Simulation summary

At the MS-B86bl level, BeZnCd₂SeTe₃ [Amm2, No. 38] shows a direction-averaged hole mass mh (harmonic mean) of 0.231 mₑ and a ΔE_mix vs. Amm2 Be₂Cd₂SeTe₃ and Amm2 Zn₂Cd₂SeTe₃ of -5.801 meV atom⁻¹.